{"formula": "Zr6In3C2As", "sg": "Cm", "xc": "optB86b-vdW", "remark": "doubtful: it includes the strain energy of another functional's geometry", "ΔE_mix vs. R3m Zr2InAs and R3m Zr2InC [meV per atom]": 58.2}